DFT results

InGaZnO₄ in the amorphous phase, O atom (bonded to 1 In, 1 Ga and 1 Zn; 3.55 Å from the defect) at an O vacancy holding two H (charge +2; as one H on metal and a hydroxyl; the missing O was bonded to 2 In and 1 Ga; nearest metals Ga at 1.8 Å, In at 2.1 Å, In at 3.0 Å, Ga at 3.7 Å and Ga at 3.7 Å)
functional: DFT (r2SCAN)
remark: such values missed their lab check; a learned potential made the glass
C_Q (e²qQ/h) of ¹⁷O: 5.78 MHz
asymmetry parameter of the nuclear quadrupole interaction: 0.72